With rev-vdW-DF2, we obtain for COOH adsorbed on Cl-precovered Ru(0001) with 5.9 Cl atoms per nm² (supercell area of 1.02 nm²) a minimum bond length from adsorbed-species oxygen to surface ruthenium of 2.15 Å, a minimum bond length from adsorbed-species carbon to surface ruthenium of 2.05 Å, a longest oxygen-carbon bond length in the adsorbate of 1.33 Å and a d(O–H) in the adsorbate of 0.98 Å.